* aqueous Si(OH)2-O in the ring Si(OH)2O(Si(OH)2O), starting structure, before any attack on the bond at the dash: ωB97M-V/SMD//B3LYP-D4 Si-O Wiberg bond order (bond to the leaving group) 0.66, intrinsic atomic orbital charge on the central Si 1.97 e, intrinsic atomic orbital charge on the leaving O -1.06 e, HOMO energy -11.492 eV, LUMO energy (may be a diffuse state) 0.429 eV
* the first intermediate in the aqueous cleavage of the Si-O bond of SiF3-OSi(NH2)3 (a cluster model of silicon oxynitride) by water (helped by H3PO4), 3 further explicit waters, etchant at 1 mol/L, associative path; at this point: adduct: ωB97M-V/SMD//B3LYP-D4 Si-O Wiberg bond order (bond to the leaving group) 0.68, intrinsic atomic orbital charge on the central Si 2.05 e, intrinsic atomic orbital charge on the leaving O -1.02 e
* fourth transition state in the aqueous cleavage of the Si-O bond of Si(OH)F2-OSiH3 (a cluster model of SiO2) by water (helped by H2PO4⁻), 3 further explicit waters, etchant at 1 mol/L, associative path; at this point: Si-O breaks: ωB97M-V/SMD//B3LYP-D4 Si-O Wiberg bond order (bond to the leaving group) 0.26, intrinsic atomic orbital charge on the central Si 1.98 e, intrinsic atomic orbital charge on the leaving O -0.87 e
* first activated complex in the rupture of the Si-O bond of the SiO2 model cluster Si(OH)F2-OSiH3 by the F⁻ anion in aqueous medium, 2 further explicit waters, etchant at 1 mol/L, associative path; at this point: Si-F forms: ωB97M-V/SMD//B3LYP-D4 Si-O Wiberg bond order (bond to the leaving group) 0.76, intrinsic atomic orbital charge on the central Si 2.04 e, intrinsic atomic orbital charge on the leaving O -1.02 e, Si-F Wiberg bond order (forming bond) 0.11
* the first transition state in the aqueous cleavage of the Si-O bond of Si(OH)3-OSi(OH)3 (a cluster model of SiO2) by F⁻, 1 further explicit water, etchant at 1 mol/L, associative path; at this point: Si-F forms: ωB97M-V/SMD//B3LYP-D4 Si-O Wiberg bond order (bond to the leaving group) 0.67, intrinsic atomic orbital charge on the central Si 1.91 e, intrinsic atomic orbital charge on the leaving O -1.03 e, Si-F Wiberg bond order (forming bond) 0.27
* the second transition state in the aqueous cleavage of the Si-O bond of Si(OH)3-OTi(OH)3 (a cluster model of a silicate of Ti) by HF with H3O⁺, 3 further explicit waters, etchant at 1 mol/L, its parts already together, associative path; at this point: H transfer: ωB97M-V/SMD//B3LYP-D4 Si-O Wiberg bond order (bond to the leaving group) 0.58, intrinsic atomic orbital charge on the central Si 1.93 e, intrinsic atomic orbital charge on the leaving O -0.82 e
* fifth transition state in the aqueous cleavage of the Si-O bond of SiF3-OSiH3 (a cluster model of SiO2) by H2PO4⁻, 3 further explicit waters, etchant at 1 mol/L, associative path; at this point: Si-O breaks: ωB97M-V/SMD//B3LYP-D4 Si-O Wiberg bond order (bond to the leaving group) 0.05, intrinsic atomic orbital charge on the central Si 2.00 e, intrinsic atomic orbital charge on the leaving O -0.92 e
* intermediate for Si-O bond breaking in aqueous HF etching of SiO2 (cluster model Si(OH)3-OSiH3), no further explicit waters, etchant at 1 mol/L, associative path; at this point: adduct: ωB97M-V/SMD//B3LYP-D4 Si-O Wiberg bond order (bond to the leaving group) 0.69, intrinsic atomic orbital charge on the central Si 1.94 e, intrinsic atomic orbital charge on the leaving O -1.03 e, Si-F Wiberg bond order (new bond) 0.53
* the fourth transition state in the aqueous cleavage of the Si-O bond of SiF3-OSi(OH)2F (a cluster model of SiO2) by acid hydrolysis with H3O⁺, 3 further explicit waters, etchant at 1 mol/L, associative path; at this point: Si-O breaks: ωB97M-V/SMD//B3LYP-D4 Si-O Wiberg bond order (bond to the leaving group) 0.15, intrinsic atomic orbital charge on the central Si 2.11 e, intrinsic atomic orbital charge on the leaving O -0.89 e
* the second transition state in the aqueous cleavage of the Si-O bond of Si(CH3)(OH)2-OH (a cluster model of a low-k organosilicate) by F⁻, 3 further explicit waters, etchant at 1 mol/L, associative path; at this point: Si-O breaks and H transfer: ωB97M-V/SMD//B3LYP-D4 Si-O Wiberg bond order (bond to the leaving group) 0.18, intrinsic atomic orbital charge on the central Si 1.85 e, intrinsic atomic orbital charge on the leaving O -0.92 e
* the first intermediate in the aqueous cleavage of the Si-O bond of Si(OSiH3)2(OH)-OSiH3 (a cluster model of SiO2) by water (helped by H2PO4⁻), 3 further explicit waters, etchant at 1 mol/L, associative path; at this point: adduct: ωB97M-V/SMD//B3LYP-D4 Si-O Wiberg bond order (bond to the leaving group) 0.65, intrinsic atomic orbital charge on the central Si 1.87 e, intrinsic atomic orbital charge on the leaving O -1.00 e
* fourth transition state in the aqueous cleavage of the Si-O bond of Si(OSiH3)2(NH2)-OSiH3 (a cluster model of silicon oxynitride) by HF, 3 further explicit waters, etchant at 1 mol/L, associative path; at this point: Si-O breaks: ωB97M-V/SMD//B3LYP-D4 (remark: the vibrations don't confirm a saddle) Si-O Wiberg bond order (bond to the leaving group) 0.07, intrinsic atomic orbital charge on the central Si 1.89 e, intrinsic atomic orbital charge on the leaving O -0.91 e
* the third transition state in the aqueous cleavage of the Si-O bond of Si(OSiH3)F2-OSiH3 (a cluster model of SiO2) by water (helped by H3PO4), 3 further explicit waters, etchant at 1 mol/L, associative path; at this point: H transfer: ωB97M-V/SMD//B3LYP-D4 Si-O Wiberg bond order (bond to the leaving group) 0.45, intrinsic atomic orbital charge on the central Si 1.96 e, intrinsic atomic orbital charge on the leaving O -0.92 e
* first transition state in the aqueous cleavage of the Si-O bond of Si(OH)3-OSi(OH)3 (a cluster model of SiO2) by two HF, 3 further explicit waters, etchant at 1 mol/L, its parts already together, associative path; at this point: Si-F forms: ωB97M-V/SMD//B3LYP-D4 Si-O Wiberg bond order (bond to the leaving group) 0.69, intrinsic atomic orbital charge on the central Si 1.92 e, intrinsic atomic orbital charge on the leaving O -1.02 e, Si-F Wiberg bond order (forming bond) 0.24
* first transition state in the aqueous cleavage of the Si-O bond of Si(OSiH3)2(OH)-OSiH3 (a cluster model of SiO2) by HF with H3PO4, 3 further explicit waters, etchant at 1 mol/L, its parts already together, associative path; at this point: Si-F forms: ωB97M-V/SMD//B3LYP-D4 Si-O Wiberg bond order (bond to the leaving group) 0.72, intrinsic atomic orbital charge on the central Si 1.91 e, intrinsic atomic orbital charge on the leaving O -1.00 e, Si-F Wiberg bond order (forming bond) 0.22
* first transition state in the aqueous cleavage of the Si-O bond of Si(OH)3-OH by H2SO4, 3 further explicit waters, etchant at 1 mol/L, its parts already together, associative path; at this point: Si-O forms and 2 H transfers: ωB97M-V/SMD//B3LYP-D4 Si-O Wiberg bond order (bond to the leaving group) 0.74, intrinsic atomic orbital charge on the central Si 1.91 e, intrinsic atomic orbital charge on the leaving O -0.90 e, Si-O Wiberg bond order (forming bond) 0.25
* the intermediate in the aqueous cleavage of the Si-O bond of Si(C3H7)(OH)2-OSiH3 (a cluster model of a low-k film or a silane's monolayer) by water, 3 further explicit waters, in pure water, associative path; at this point: adduct: ωB97M-V/SMD//B3LYP-D4 Si-O Wiberg bond order (bond to the leaving group) 0.53, intrinsic atomic orbital charge on the central Si 1.76 e, intrinsic atomic orbital charge on the leaving O -1.04 e
* transition state in the aqueous cleavage of the Si-O bond of Si(CH3)3-OSiH3 (a cluster model of a low-k organosilicate) by H2SO4, 3 further explicit waters, etchant at 1 mol/L, its parts already together, direct path with no adduct; at this point: Si-O forms, Si-O breaks and 2 H transfers: ωB97M-V/SMD//B3LYP-D4 Si-O Wiberg bond order (bond to the leaving group) 0.35, intrinsic atomic orbital charge on the central Si 1.49 e, intrinsic atomic orbital charge on the leaving O -0.84 e, Si-O Wiberg bond order (forming bond) 0.28
* transition state 1 of the Si(OH)3-OSi(OH)3 + OH⁻ reaction in water (Si–O scission, cluster model of SiO2), 2 further explicit waters, etchant at 1 mol/L, associative path; at this point: Si-O forms and H transfer: ωB97M-V/SMD//B3LYP-D4 Si-O Wiberg bond order (bond to the leaving group) 0.67, intrinsic atomic orbital charge on the central Si 1.88 e, intrinsic atomic orbital charge on the leaving O -1.04 e, Si-O Wiberg bond order (forming bond) 0.37
* second transition state in the aqueous cleavage of the Si-O bond of Si(OSi(OH)3)F2-OSi(OH)3 (a cluster model of SiO2) by F⁻, 3 further explicit waters, etchant at 1 mol/L, associative path; at this point: Si-O forms: ωB97M-V/SMD//B3LYP-D4 Si-O Wiberg bond order (bond to the leaving group) 0.62, intrinsic atomic orbital charge on the central Si 1.99 e, intrinsic atomic orbital charge on the leaving O -1.04 e, Si-O Wiberg bond order (forming bond) 0.06
* second transition state in the aqueous cleavage of the Si-O bond of SiF3-OSiH3 (a cluster model of SiO2) by water (helped by ethylenediamine), 3 further explicit waters, etchant at 1 mol/L, associative path; at this point: Si-O forms and H transfer: ωB97M-V/SMD//B3LYP-D4 Si-O Wiberg bond order (bond to the leaving group) 0.58, intrinsic atomic orbital charge on the central Si 1.98 e, intrinsic atomic orbital charge on the leaving O -1.02 e, Si-O Wiberg bond order (forming bond) 0.07
* third transition state in the aqueous cleavage of the Si-O bond of Si(OSiH3)(OH)2-OSiH3 (a cluster model of SiO2) by H2O2 (keeping its O-O bond), 3 further explicit waters, etchant at 1 mol/L, associative path; at this point: Si-O breaks: ωB97M-V/SMD//B3LYP-D4 Si-O Wiberg bond order (bond to the leaving group) 0.23, intrinsic atomic orbital charge on the central Si 1.89 e, intrinsic atomic orbital charge on the leaving O -0.86 e
* second intermediate in the aqueous cleavage of the Si-O bond of Si(OSiH3)2(OH)-OSiH3 (a cluster model of SiO2) by HF2⁻ with NH4⁺, 3 further explicit waters, etchant at 1 mol/L, its parts already together, associative path; at this point: adduct: ωB97M-V/SMD//B3LYP-D4 Si-O Wiberg bond order (bond to the leaving group) 0.38, intrinsic atomic orbital charge on the central Si 1.90 e, intrinsic atomic orbital charge on the leaving O -0.87 e, Si-F Wiberg bond order (new bond) 0.49
* the second transition state in the aqueous cleavage of the Si-O bond of Si(OH)3-OSi(OH)3 (a cluster model of SiO2) by NH3, 3 further explicit waters, etchant at 1 mol/L, associative path; at this point: Si-O breaks: ωB97M-V/SMD//B3LYP-D4 Si-O Wiberg bond order (bond to the leaving group) 0.12, intrinsic atomic orbital charge on the central Si 1.90 e, intrinsic atomic orbital charge on the leaving O -1.04 e
* second transition state in the aqueous cleavage of the Si-O bond of SiF3-OSi(NH2)3 (a cluster model of silicon oxynitride) by water (helped by H3PO4), 3 further explicit waters, etchant at 1 mol/L, associative path; at this point: Si-O forms: ωB97M-V/SMD//B3LYP-D4 Si-O Wiberg bond order (bond to the leaving group) 0.65, intrinsic atomic orbital charge on the central Si 2.03 e, intrinsic atomic orbital charge on the leaving O -1.02 e, Si-O Wiberg bond order (forming bond) 0.04
* third transition state in the aqueous cleavage of the Si-O bond of SiF3-OAs(OH)2 (a cluster model of arsenic-doped oxide) by F⁻, 3 further explicit waters, etchant at 1 mol/L, associative path; at this point: 3 H transfers: ωB97M-V/SMD//B3LYP-D4 Si-O Wiberg bond order (bond to the leaving group) 0.51, intrinsic atomic orbital charge on the central Si 1.93 e, intrinsic atomic orbital charge on the leaving O -0.91 e
* third intermediate in the aqueous cleavage of the Si-O bond of SiF3-OSiH3 (a cluster model of SiO2) by water (helped by H2SO4), 3 further explicit waters, etchant at 1 mol/L, its parts already together, associative path; at this point: adduct: ωB97M-V/SMD//B3LYP-D4 Si-O Wiberg bond order (bond to the leaving group) 0.40, intrinsic atomic orbital charge on the central Si 2.03 e, intrinsic atomic orbital charge on the leaving O -0.84 e
* intermediate in the aqueous cleavage of the Si-O bond of Si(OH)3-OSiH3 (a cluster model of SiO2) by OH⁻ with N(CH3)4⁺, 3 further explicit waters, etchant at 1 mol/L, its parts already together, associative path; at this point: adduct: ωB97M-V/SMD//B3LYP-D4 Si-O Wiberg bond order (bond to the leaving group) 0.54, intrinsic atomic orbital charge on the central Si 1.85 e, intrinsic atomic orbital charge on the leaving O -1.04 e
* third intermediate in the aqueous cleavage of the Si-O bond of Si(NH2)3-OSiH3 (a cluster model of silicon oxynitride) by water, 3 further explicit waters, in pure water, associative path; at this point: adduct: ωB97M-V/SMD//B3LYP-D4 Si-O Wiberg bond order (bond to the leaving group) 0.64, intrinsic atomic orbital charge on the central Si 1.78 e, intrinsic atomic orbital charge on the leaving O -1.03 e
* first intermediate in the aqueous cleavage of the Si-O bond of SiF3-OSi(NH2)3 (a cluster model of silicon oxynitride) by water, 3 further explicit waters, in pure water, associative path; at this point: adduct: ωB97M-V/SMD//B3LYP-D4 Si-O Wiberg bond order (bond to the leaving group) 0.71, intrinsic atomic orbital charge on the central Si 2.04 e, intrinsic atomic orbital charge on the leaving O -1.02 e
* intermediate in the aqueous cleavage of the Si-O bond of Si(OH)3-OH by HCl, 3 further explicit waters, etchant at 1 mol/L, its parts already together, associative path; at this point: adduct: ωB97M-V/SMD//B3LYP-D4 Si-O Wiberg bond order (bond to the leaving group) 0.46, intrinsic atomic orbital charge on the central Si 1.80 e, intrinsic atomic orbital charge on the leaving O -0.72 e, Si-Cl Wiberg bond order (new bond) 0.48
* second intermediate in the aqueous cleavage of the Si-O bond of Si(OSi(OH)3)2F-OSi(OH)3 (a cluster model of SiO2) by HF2⁻, 3 further explicit waters, etchant at 1 mol/L, associative path; at this point: adduct: ωB97M-V/SMD//B3LYP-D4 Si-O Wiberg bond order (bond to the leaving group) 0.34, intrinsic atomic orbital charge on the central Si 2.00 e, intrinsic atomic orbital charge on the leaving O -0.86 e